Simulation summary

According to PBE, shandite Ni3Sn2S2 (external pressure of 15 GPa) has an average DOS within approximately ±0.2 eV of the Fermi level of 0.445 states/eV per atom.
According to LAK, hexagonal TaMoS4 (P-6m2, #187) has an average DOS within approximately ±0.2 eV of the Fermi level of 0.366 states/eV per atom.
At the PBEsol level, a sheet of CuS shows an average DOS within approximately ±0.2 eV of the Fermi level of 1.046 states/eV per atom and an average in-plane Young's modulus of the sheet of 29.30 N/m.
At the r²SCAN level, trigonal CoPt2Ni (P3m1, #156) shows an average DOS within approximately ±0.2 eV of the Fermi level of 0.978 states/eV per atom, an average band velocity magnitude at EF of 3.654 10⁵ m/s, a spin polarisation in the vicinity of the Fermi level of -62.74 % and a highest spin magnetic moment among all atomic sites of 2.121 Bohr magnetons.